DFT results

compound, symmetry, system, theory, E_vac − EF [eV]
AuK2Cs3As2, -, "slab model of the (11-20) surface, thickness ≈ 9 Å, indices referred to the ordered cell, In substituted for the outermost Au", DFT-PBEsol, 2.42
Ga2NiRh3, "P-3m1, no. 164", "(11-20) slab, film thickness 8.4 Å", DFT-r2SCAN, 4.75
In2PtIrMg4, "P-6m2, no. 187", "(11-20) slab, film thickness 6.9 Å", DFT-r2SCAN, 4.16
MgSc2Pd4Sn, R-3m, "(11-20) surface, 9.1 Å film", DFT-r2SCAN, 3.92